First-principles data

Within derived from the RPA on formation and cohesion (on r²SCAN's orbitals), CaSc2H7 (space group I4/mmm) is found to have a RPA formation energy per H atom of -0.842 eV.